Relaxed structures from a DFT study of RuCp2 adsorbed on Al-terminated RuAl(100) precovered with 3.1 CH3CH(CH2)CH3 per nm²

They can include metastable forms and reference structures, such as a clean host or a free molecule. Learned potentials proposed many of the starting structures, and made any amorphous part.

A slab (Al72C20H45Ru54), relaxed in rev-vdW-DF2 with the first 72 atoms held:
191
Lattice="12.6974 0 0 0 12.6974 0 0 0 27.5" pbc="T T F"
Al 0 0 6
Al 4.233 0 6
Al 8.465 0 6
Al 2.116 2.116 6
Al 6.349 2.116 6
Al 10.581 2.116 6
Al 0 4.233 6
Al 4.233 4.233 6
Al 8.465 4.233 6
Al 2.116 6.349 6
Al 6.349 6.349 6
Al 10.581 6.349 6
Al 0 8.465 6
Al 4.233 8.465 6
Al 8.465 8.465 6
Al 2.116 10.581 6
Al 6.349 10.581 6
Al 10.581 10.581 6
Ru 2.116 0 7.496
Ru 6.349 0 7.496
Ru 10.581 0 7.496
Ru 0 2.116 7.496
Ru 4.233 2.116 7.496
Ru 8.465 2.116 7.496
Ru 2.116 4.233 7.496
Ru 6.349 4.233 7.496
Ru 10.581 4.233 7.496
Ru 0 6.349 7.496
Ru 4.233 6.349 7.496
Ru 8.465 6.349 7.496
Ru 2.116 8.465 7.496
Ru 6.349 8.465 7.496
Ru 10.581 8.465 7.496
Ru 0 10.581 7.496
Ru 4.233 10.581 7.496
Ru 8.465 10.581 7.496
Al 0 0 8.993
Al 4.233 0 8.993
Al 8.465 0 8.993
Al 2.116 2.116 8.993
Al 6.349 2.116 8.993
Al 10.581 2.116 8.993
Al 0 4.233 8.993
Al 4.233 4.233 8.993
Al 8.465 4.233 8.993
Al 2.116 6.349 8.993
Al 6.349 6.349 8.993
Al 10.581 6.349 8.993
Al 0 8.465 8.993
Al 4.233 8.465 8.993
Al 8.465 8.465 8.993
Al 2.116 10.581 8.993
Al 6.349 10.581 8.993
Al 10.581 10.581 8.993
Ru 2.116 0 10.489
Ru 6.349 0 10.489
Ru 10.581 0 10.489
Ru 0 2.116 10.489
Ru 4.233 2.116 10.489
Ru 8.465 2.116 10.489
Ru 2.116 4.233 10.489
Ru 6.349 4.233 10.489
Ru 10.581 4.233 10.489
Ru 0 6.349 10.489
Ru 4.233 6.349 10.489
Ru 8.465 6.349 10.489
Ru 2.116 8.465 10.489
Ru 6.349 8.465 10.489
Ru 10.581 8.465 10.489
Ru 0 10.581 10.489
Ru 4.233 10.581 10.489
Ru 8.465 10.581 10.489
Al 0.002 0 11.959
Al 8.465 0.003 11.964
Al 2.113 2.125 11.977
Al 6.346 2.109 11.96
Al 10.587 2.112 11.964
Al 4.233 4.232 11.958
Al 8.467 4.231 11.968
Al 12.692 4.232 11.965
Al 2.114 6.341 11.977
Al 6.346 6.353 11.957
Al 10.59 6.352 11.965
Al 0.002 8.466 11.956
Al 4.23 8.469 11.954
Al 8.466 8.463 11.96
Al 2.114 10.583 11.974
Al 6.357 10.583 11.976
Al 10.571 10.58 11.98
Al 4.23 12.694 11.956
Ru 2.114 0.029 13.529
Ru 0.031 2.115 13.524
Ru 4.204 2.113 13.506
Ru 8.466 2.144 13.528
Ru 2.114 4.234 13.537
Ru 6.378 4.23 13.517
Ru 10.551 4.235 13.529
Ru 0.031 6.347 13.523
Ru 8.468 6.32 13.517
Ru 4.205 6.353 13.507
Ru 2.121 8.441 13.524
Ru 6.347 8.494 13.506
Ru 10.581 8.489 13.515
Ru 4.256 10.584 13.521
Ru 8.461 10.579 13.543
Ru 12.671 10.583 13.526
Ru 6.346 12.666 13.52
Ru 10.582 12.668 13.516
Al 6.329 2.097 14.741
Al 10.601 2.098 14.745
Al 4.253 4.234 14.734
Al 6.328 6.368 14.731
Al 2.117 10.583 14.745
Al 4.229 0.002 14.774
Al 8.464 0.016 14.755
Al 12.679 4.234 14.765
Al 10.599 6.366 14.765
Al 8.463 8.441 14.752
Al 0.005 8.466 14.754
Al 4.235 8.466 14.774
Al 12.695 12.695 14.783
Al 2.126 2.149 15.067
Al 8.459 4.235 15.073
Al 2.13 6.331 15.068
Al 6.363 10.571 15.059
Al 10.552 10.58 15.058
H 4.699 8.887 16.803
H 12.155 12.146 17.015
H 3.836 0.664 17.085
C 2.113 1.992 17.09
H 4.669 3.058 17.118
C 8.357 4.453 17.084
H 10.161 5.673 17.117
C 2.327 6.234 17.083
H 0.059 7.811 17.1
C 6.12 10.528 17.08
C 10.686 10.534 17.077
H 7.51 5.153 17.241
H 9.879 0.47 17.337
H 1.243 1.344 17.322
H 10.838 3.26 17.293
H 2.996 5.364 17.251
H 11.181 9.575 17.318
H 5.619 11.481 17.34
H 2.905 7.111 17.44
H 6.954 7.933 17.37
H 1.87 2.976 17.537
H 0.389 5.352 17.463
H 9.669 10.454 17.508
H 8.039 3.504 17.561
C 5.319 9.349 17.641
H 7.11 10.568 17.572
C 3.363 1.423 17.774
C 9.598 4.987 17.812
C 11.434 11.687 17.757
C 4.417 2.498 18.037
C 1.077 6.076 17.958
C 0.333 7.402 18.093
C 6.219 8.223 18.141
C 10.488 0.109 18.185
C 10.547 3.849 18.181
H 3.573 10.486 18.276
H 5.354 2.069 18.43
H 5.643 7.326 18.421
H 11.038 0.969 18.596
H 0.971 8.154 18.587
H 0.367 10.51 18.605
H 11.47 4.212 18.658
H 12.096 7.308 18.669
C 4.281 9.75 18.69
H 4.042 3.23 18.771
H 8.64 6.694 18.78
H 10.047 3.16 18.882
C 12.298 11.229 18.935
H 2.348 12.54 18.885
C 9.254 5.822 19.049
H 6.787 8.559 19.026
H 3.706 8.88 19.047
H 9.793 12.438 18.958
C 3.044 0.674 19.071
H 1.881 4.534 19.283
C 1.401 5.522 19.351
H 0.108 12.077 19.422
H 3.952 0.263 19.541
H 10.16 6.185 19.562
H 4.777 10.216 19.557
H 11.67 10.726 19.689
H 2.565 1.358 19.791
H 8.678 5.214 19.767
H 2.097 6.199 19.875
H 0.497 5.42 19.975

A slab (Al72C20H45Ru54), relaxed in rev-vdW-DF2 with the first 72 atoms held:
191
Lattice="12.6974 0 0 0 12.6974 0 0 0 27.5" pbc="T T F"
Al 0 0 6
Al 4.233 0 6
Al 8.465 0 6
Al 2.116 2.116 6
Al 6.349 2.116 6
Al 10.581 2.116 6
Al 0 4.233 6
Al 4.233 4.233 6
Al 8.465 4.233 6
Al 2.116 6.349 6
Al 6.349 6.349 6
Al 10.581 6.349 6
Al 0 8.465 6
Al 4.233 8.465 6
Al 8.465 8.465 6
Al 2.116 10.581 6
Al 6.349 10.581 6
Al 10.581 10.581 6
Ru 2.116 0 7.496
Ru 6.349 0 7.496
Ru 10.581 0 7.496
Ru 0 2.116 7.496
Ru 4.233 2.116 7.496
Ru 8.465 2.116 7.496
Ru 2.116 4.233 7.496
Ru 6.349 4.233 7.496
Ru 10.581 4.233 7.496
Ru 0 6.349 7.496
Ru 4.233 6.349 7.496
Ru 8.465 6.349 7.496
Ru 2.116 8.465 7.496
Ru 6.349 8.465 7.496
Ru 10.581 8.465 7.496
Ru 0 10.581 7.496
Ru 4.233 10.581 7.496
Ru 8.465 10.581 7.496
Al 0 0 8.993
Al 4.233 0 8.993
Al 8.465 0 8.993
Al 2.116 2.116 8.993
Al 6.349 2.116 8.993
Al 10.581 2.116 8.993
Al 0 4.233 8.993
Al 4.233 4.233 8.993
Al 8.465 4.233 8.993
Al 2.116 6.349 8.993
Al 6.349 6.349 8.993
Al 10.581 6.349 8.993
Al 0 8.465 8.993
Al 4.233 8.465 8.993
Al 8.465 8.465 8.993
Al 2.116 10.581 8.993
Al 6.349 10.581 8.993
Al 10.581 10.581 8.993
Ru 2.116 0 10.489
Ru 6.349 0 10.489
Ru 10.581 0 10.489
Ru 0 2.116 10.489
Ru 4.233 2.116 10.489
Ru 8.465 2.116 10.489
Ru 2.116 4.233 10.489
Ru 6.349 4.233 10.489
Ru 10.581 4.233 10.489
Ru 0 6.349 10.489
Ru 4.233 6.349 10.489
Ru 8.465 6.349 10.489
Ru 2.116 8.465 10.489
Ru 6.349 8.465 10.489
Ru 10.581 8.465 10.489
Ru 0 10.581 10.489
Ru 4.233 10.581 10.489
Ru 8.465 10.581 10.489
Al 0.002 0 11.959
Al 8.465 0.003 11.964
Al 2.113 2.125 11.977
Al 6.347 2.109 11.96
Al 10.587 2.112 11.964
Al 4.233 4.232 11.957
Al 8.467 4.231 11.968
Al 12.692 4.231 11.965
Al 2.115 6.341 11.977
Al 6.346 6.353 11.957
Al 10.59 6.352 11.965
Al 0.002 8.466 11.956
Al 4.23 8.469 11.954
Al 8.466 8.463 11.96
Al 2.115 10.583 11.974
Al 6.357 10.583 11.976
Al 10.571 10.58 11.98
Al 4.23 12.694 11.956
Ru 2.114 0.029 13.528
Ru 0.031 2.115 13.525
Ru 4.204 2.113 13.505
Ru 8.466 2.144 13.528
Ru 2.114 4.234 13.537
Ru 6.378 4.23 13.516
Ru 10.551 4.235 13.529
Ru 0.031 6.347 13.523
Ru 8.468 6.32 13.517
Ru 4.205 6.354 13.507
Ru 2.121 8.441 13.523
Ru 6.348 8.494 13.506
Ru 10.581 8.489 13.515
Ru 4.256 10.584 13.521
Ru 8.461 10.579 13.544
Ru 12.671 10.583 13.525
Ru 6.346 12.666 13.52
Ru 10.583 12.668 13.516
Al 6.329 2.097 14.741
Al 10.602 2.098 14.745
Al 4.253 4.234 14.734
Al 6.328 6.368 14.731
Al 2.117 10.583 14.744
Al 4.229 0.002 14.774
Al 8.464 0.016 14.755
Al 12.679 4.234 14.765
Al 10.599 6.366 14.765
Al 8.463 8.441 14.752
Al 0.005 8.466 14.754
Al 4.235 8.466 14.774
Al 12.695 12.695 14.784
Al 2.126 2.149 15.068
Al 8.459 4.236 15.073
Al 2.13 6.331 15.068
Al 6.363 10.57 15.059
Al 10.552 10.58 15.058
H 4.699 8.886 16.802
H 12.172 12.14 17.003
H 3.842 0.672 17.084
C 2.116 1.995 17.091
H 4.668 3.069 17.113
C 8.357 4.455 17.084
H 10.16 5.676 17.116
C 2.33 6.234 17.082
H 0.055 7.8 17.103
C 6.119 10.528 17.08
C 10.689 10.54 17.077
H 7.51 5.153 17.241
H 3.003 5.368 17.25
H 9.905 0.481 17.341
H 1.249 1.345 17.325
H 10.841 3.265 17.291
H 11.173 9.576 17.322
H 5.619 11.481 17.339
H 2.903 7.115 17.44
H 6.952 7.933 17.372
H 1.87 2.979 17.536
H 0.397 5.341 17.463
H 9.671 10.474 17.51
H 8.041 3.505 17.561
C 5.317 9.349 17.641
H 7.109 10.567 17.572
C 3.369 1.43 17.773
C 9.599 4.989 17.811
C 11.451 11.688 17.75
C 4.42 2.509 18.033
C 1.081 6.069 17.958
C 0.33 7.391 18.096
C 6.217 8.224 18.143
C 10.519 0.118 18.184
C 10.549 3.853 18.18
H 3.57 10.486 18.273
H 5.36 2.083 18.422
H 5.641 7.327 18.423
H 11.079 0.975 18.588
H 0.965 8.145 18.59
H 0.383 10.5 18.587
H 11.471 4.217 18.658
H 12.094 7.292 18.671
C 4.278 9.752 18.688
H 4.046 3.24 18.769
H 8.64 6.696 18.778
H 10.049 3.163 18.88
C 12.32 11.224 18.922
H 2.362 12.545 18.888
C 9.254 5.824 19.048
H 6.784 8.56 19.027
H 3.703 8.882 19.047
H 9.827 12.456 18.964
C 3.055 0.681 19.071
H 1.893 4.53 19.283
C 1.409 5.517 19.351
H 0.14 12.068 19.406
H 3.966 0.274 19.54
H 10.16 6.188 19.561
H 4.773 10.219 19.555
H 11.695 10.725 19.68
H 2.575 1.364 19.792
H 8.678 5.217 19.766
H 2.103 6.196 19.874
H 0.506 5.41 19.976

A slab (Al72C20H45Ru54), relaxed in rev-vdW-DF2 with the first 72 atoms held:
191
Lattice="12.6974 0 0 0 12.6974 0 0 0 27.5" pbc="T T F"
Al 0 0 6
Al 4.233 0 6
Al 8.465 0 6
Al 2.116 2.116 6
Al 6.349 2.116 6
Al 10.581 2.116 6
Al 0 4.233 6
Al 4.233 4.233 6
Al 8.465 4.233 6
Al 2.116 6.349 6
Al 6.349 6.349 6
Al 10.581 6.349 6
Al 0 8.465 6
Al 4.233 8.465 6
Al 8.465 8.465 6
Al 2.116 10.581 6
Al 6.349 10.581 6
Al 10.581 10.581 6
Ru 2.116 0 7.496
Ru 6.349 0 7.496
Ru 10.581 0 7.496
Ru 0 2.116 7.496
Ru 4.233 2.116 7.496
Ru 8.465 2.116 7.496
Ru 2.116 4.233 7.496
Ru 6.349 4.233 7.496
Ru 10.581 4.233 7.496
Ru 0 6.349 7.496
Ru 4.233 6.349 7.496
Ru 8.465 6.349 7.496
Ru 2.116 8.465 7.496
Ru 6.349 8.465 7.496
Ru 10.581 8.465 7.496
Ru 0 10.581 7.496
Ru 4.233 10.581 7.496
Ru 8.465 10.581 7.496
Al 0 0 8.993
Al 4.233 0 8.993
Al 8.465 0 8.993
Al 2.116 2.116 8.993
Al 6.349 2.116 8.993
Al 10.581 2.116 8.993
Al 0 4.233 8.993
Al 4.233 4.233 8.993
Al 8.465 4.233 8.993
Al 2.116 6.349 8.993
Al 6.349 6.349 8.993
Al 10.581 6.349 8.993
Al 0 8.465 8.993
Al 4.233 8.465 8.993
Al 8.465 8.465 8.993
Al 2.116 10.581 8.993
Al 6.349 10.581 8.993
Al 10.581 10.581 8.993
Ru 2.116 0 10.489
Ru 6.349 0 10.489
Ru 10.581 0 10.489
Ru 0 2.116 10.489
Ru 4.233 2.116 10.489
Ru 8.465 2.116 10.489
Ru 2.116 4.233 10.489
Ru 6.349 4.233 10.489
Ru 10.581 4.233 10.489
Ru 0 6.349 10.489
Ru 4.233 6.349 10.489
Ru 8.465 6.349 10.489
Ru 2.116 8.465 10.489
Ru 6.349 8.465 10.489
Ru 10.581 8.465 10.489
Ru 0 10.581 10.489
Ru 4.233 10.581 10.489
Ru 8.465 10.581 10.489
Al -0.001 -0.001 11.969
Al 4.229 0.001 11.961
Al 8.467 -0.001 11.96
Al 2.122 2.124 11.965
Al 6.348 2.11 11.976
Al 10.578 2.118 11.961
Al 0.004 4.232 11.963
Al 4.233 4.233 11.956
Al 8.462 4.234 11.954
Al 2.104 6.346 11.981
Al 6.347 6.351 11.971
Al 10.593 6.351 11.978
Al 4.235 8.463 11.953
Al 8.466 8.463 11.956
Al 12.695 8.466 11.966
Al 2.121 10.575 11.96
Al 6.35 10.592 11.976
Al 10.576 10.574 11.963
Ru 2.089 0 13.516
Ru 6.345 0.005 13.538
Ru 0.003 2.084 13.527
Ru 4.263 2.114 13.516
Ru 8.434 2.119 13.512
Ru 6.352 4.209 13.524
Ru 2.119 4.261 13.525
Ru 10.579 4.258 13.503
Ru 4.205 6.347 13.524
Ru 8.489 6.349 13.518
Ru 2.112 8.432 13.513
Ru 10.583 8.433 13.524
Ru 6.352 8.496 13.528
Ru -0.001 10.604 13.524
Ru 4.266 10.584 13.512
Ru 8.435 10.58 13.512
Ru 10.61 12.696 13.524
Ru 12.694 6.353 13.555
Al 8.481 0.003 14.741
Al 10.558 2.136 14.742
Al 12.694 4.213 14.744
Al 6.348 6.35 14.735
Al 4.233 8.464 14.748
Al 2.14 10.564 14.732
Al 10.562 10.561 14.745
Al 4.21 0.002 14.763
Al 2.139 2.131 14.763
Al 4.238 4.23 14.761
Al 8.467 4.232 14.774
Al 0.001 8.484 14.781
Al 8.467 8.467 14.77
Al 0.001 -0.001 15.067
Al 6.347 2.105 15.072
Al 10.583 6.336 15.063
Al 2.096 6.352 15.082
Al 6.355 10.62 15.07
H 8.933 4.583 16.829
H 1.812 1.372 17.002
C 6.515 2.06 17.09
H 4.19 3.634 17.068
C 10.486 6.104 17.083
C 2.012 6.303 17.11
H 2.994 8.898 17.086
C 6.261 10.536 17.091
H 8.846 11.555 17.13
C 0.184 12.62 17.081
H 0.646 7.992 17.228
H 7.164 1.183 17.289
H 12.33 2.597 17.32
H 1.375 5.425 17.343
H 7.821 6.814 17.255
H 7.961 9.199 17.282
H 5.392 9.881 17.304
H 0.615 11.619 17.284
H 7.116 2.935 17.416
H 11.445 5.623 17.355
H 3.01 6.053 17.524
H 5.974 11.531 17.486
H 4.572 1.216 17.554
C 9.325 5.276 17.644
H 10.502 7.095 17.576
H 11.881 12.61 17.557
C 1.051 0.999 17.749
C 1.462 7.531 17.849
C 7.475 10.016 17.875
C 5.273 1.964 17.99
C 2.538 8.599 18.047
C 4.534 3.299 18.068
C 8.14 6.139 18.068
C 8.531 11.102 18.088
C 0.221 2.209 18.17
H 10.539 3.654 18.449
H 7.274 5.525 18.366
H 5.192 4.089 18.466
H 2.135 9.511 18.518
H 0.849 3.032 18.551
H 9.436 10.704 18.576
H 2.543 12.348 18.604
H 3.635 3.248 18.703
H 3.348 8.211 18.689
H 8.131 11.912 18.719
C 9.737 4.331 18.775
C 1.862 0.454 18.928
H 8.424 6.769 18.925
H 12.208 1.924 18.963
H 8.889 3.719 19.124
H 0.021 6.442 19.081
H 6.371 8.57 19.084
C 0.83 7.177 19.201
C 7.072 9.408 19.223
H 6.104 0.495 19.376
H 2.465 1.24 19.41
C 5.63 1.488 19.404
H 10.117 4.914 19.63
H 1.182 0.033 19.687
H 0.413 8.067 19.7
H 7.944 9.037 19.786
H 6.566 10.168 19.84
H 6.344 2.188 19.87
H 1.592 6.739 19.867
H 4.744 1.423 20.056

A slab (Al72C30H55Ru55), relaxed in rev-vdW-DF2 with the first 72 atoms held:
212
Lattice="12.6974 0 0 0 12.6974 0 0 0 30" pbc="T T F"
Al 0 0 6
Al 4.233 0 6
Al 8.465 0 6
Al 2.116 2.116 6
Al 6.349 2.116 6
Al 10.581 2.116 6
Al 0 4.233 6
Al 4.233 4.233 6
Al 8.465 4.233 6
Al 2.116 6.349 6
Al 6.349 6.349 6
Al 10.581 6.349 6
Al 0 8.465 6
Al 4.233 8.465 6
Al 8.465 8.465 6
Al 2.116 10.581 6
Al 6.349 10.581 6
Al 10.581 10.581 6
Ru 2.116 0 7.496
Ru 6.349 0 7.496
Ru 10.581 0 7.496
Ru 0 2.116 7.496
Ru 4.233 2.116 7.496
Ru 8.465 2.116 7.496
Ru 2.116 4.233 7.496
Ru 6.349 4.233 7.496
Ru 10.581 4.233 7.496
Ru 0 6.349 7.496
Ru 4.233 6.349 7.496
Ru 8.465 6.349 7.496
Ru 2.116 8.465 7.496
Ru 6.349 8.465 7.496
Ru 10.581 8.465 7.496
Ru 0 10.581 7.496
Ru 4.233 10.581 7.496
Ru 8.465 10.581 7.496
Al 0 0 8.993
Al 4.233 0 8.993
Al 8.465 0 8.993
Al 2.116 2.116 8.993
Al 6.349 2.116 8.993
Al 10.581 2.116 8.993
Al 0 4.233 8.993
Al 4.233 4.233 8.993
Al 8.465 4.233 8.993
Al 2.116 6.349 8.993
Al 6.349 6.349 8.993
Al 10.581 6.349 8.993
Al 0 8.465 8.993
Al 4.233 8.465 8.993
Al 8.465 8.465 8.993
Al 2.116 10.581 8.993
Al 6.349 10.581 8.993
Al 10.581 10.581 8.993
Ru 2.116 0 10.489
Ru 6.349 0 10.489
Ru 10.581 0 10.489
Ru 0 2.116 10.489
Ru 4.233 2.116 10.489
Ru 8.465 2.116 10.489
Ru 2.116 4.233 10.489
Ru 6.349 4.233 10.489
Ru 10.581 4.233 10.489
Ru 0 6.349 10.489
Ru 4.233 6.349 10.489
Ru 8.465 6.349 10.489
Ru 2.116 8.465 10.489
Ru 6.349 8.465 10.489
Ru 10.581 8.465 10.489
Ru 0 10.581 10.489
Ru 4.233 10.581 10.489
Ru 8.465 10.581 10.489
Al 2.106 10.588 11.947
Al 4.23 0.017 11.963
Al 12.691 0.006 11.989
Al 2.116 2.115 11.964
Al 6.345 2.117 11.958
Al 10.586 2.114 11.957
Al 0.01 4.218 11.986
Al 4.226 4.232 11.981
Al 8.462 4.234 11.967
Al 2.116 6.343 11.951
Al 6.349 6.347 11.957
Al 10.58 6.348 11.951
Al 4.245 8.45 11.953
Al 8.462 8.479 11.978
Al 12.689 8.47 11.961
Al 6.364 10.583 11.956
Al 10.579 10.584 11.965
Al 8.473 12.681 11.989
Ru 6.379 0.003 13.529
Ru 0.002 2.109 13.537
Ru 4.234 2.149 13.534
Ru 8.46 2.086 13.506
Ru 2.117 4.233 13.53
Ru 6.317 4.232 13.538
Ru 10.612 4.237 13.519
Ru -0.001 6.318 13.51
Ru 4.23 6.326 13.518
Ru 8.469 6.38 13.516
Ru 2.12 8.469 13.501
Ru 6.384 8.467 13.533
Ru 10.548 8.463 13.512
Ru 0.01 10.613 13.54
Ru 4.231 10.576 13.468
Ru 2.082 12.693 13.541
Ru 10.583 12.694 13.524
Ru 8.462 10.579 13.558
Al 10.581 2.116 14.737
Al 8.468 4.231 14.713
Al 2.114 6.352 14.745
Al 4.252 8.46 14.747
Al 12.676 8.459 14.719
Al 4.235 12.695 14.725
Al 2.112 2.119 14.76
Al 6.352 2.116 14.783
Al 10.587 6.349 14.768
Al 6.348 6.353 14.755
Al 2.14 10.578 14.776
Al 6.328 10.585 14.761
Al 10.581 10.582 14.758
Al 0.026 4.223 15.07
Al 4.206 4.243 15.091
Al 8.472 8.464 15.099
Al 8.488 12.696 15.078
Al 12.669 12.696 15.115
H 9.111 2.68 17.023
H 8.141 5.73 17.014
C 12.486 0.257 17.138
C 12.624 4.191 17.099
C 4.177 4.567 17.102
H 0.956 6.788 17.083
C 8.602 8.479 17.134
H 12.02 10.133 17.108
C 8.429 12.672 17.112
H 11.494 0.756 17.21
H 3.539 1.856 17.183
H 4.823 5.462 17.235
H 11.956 3.338 17.331
H 11.299 5.903 17.286
H 0.501 1.07 17.396
H 6.908 1.5 17.365
H 3.154 4.919 17.356
H 9.654 8.239 17.401
H 8.487 9.544 17.422
H 7.877 11.744 17.366
H 0.914 3.894 17.505
H 2.564 12.285 17.513
H 9.454 12.5 17.49
H 6.643 7.669 17.602
C 2.946 10.057 17.646
C 3.271 11.462 17.576
C 4.702 11.587 17.605
H 5.263 12.519 17.576
C 4.181 9.32 17.719
H 1.947 9.624 17.672
H 6.323 10.026 17.75
C 5.264 10.268 17.693
H 5.594 3.124 17.847
H 4.275 8.238 17.815
C 7.822 1.141 17.903
C 12.127 5.423 17.87
H 10.63 10.905 17.919
C 8.782 2.325 18.016
C 8.098 6.152 18.032
C 7.675 7.622 18.016
C 11.7 10.659 18.025
C 4.595 3.513 18.137
C 0.523 6.477 18.052
C 3.622 2.333 18.176
C 12.55 11.907 18.27
H 0.895 11.564 18.374
H 2.613 2.673 18.47
H 8.319 3.178 18.538
H 9.104 6.052 18.47
H 0.137 7.385 18.547
H 9.686 2.031 18.576
H 7.405 5.534 18.625
H 1.347 6.075 18.667
H 3.939 1.559 18.895
H 11.782 9.943 18.861
H 10.72 4.332 19.14
C 11.55 5.047 19.24
C 7.385 0.725 19.316
H 6.682 12.577 19.296
C 4.724 4.115 19.543
C 7.625 8.134 19.463
H 7.309 9.187 19.515
Ru 4.015 10.648 19.451
H 11.117 0.172 19.605
H 5.433 4.957 19.554
C 12.169 12.54 19.618
H 0.094 0.727 19.827
H 11.181 5.93 19.79
H 8.268 0.41 19.898
H 6.908 1.562 19.855
H 3.746 4.497 19.882
H 12.331 4.568 19.854
H 8.628 8.063 19.918
H 6.929 7.54 20.081
H 5.068 3.369 20.28
H 12.286 11.826 20.451
H 2.168 12.219 21.097
H 4.794 0.199 21.17
C 3.005 11.53 21.176
C 4.392 11.887 21.213
H 1.996 9.518 21.252
C 4.245 9.576 21.345
C 2.914 10.101 21.257
C 5.159 10.68 21.317
H 4.515 8.525 21.416
H 6.243 10.615 21.366
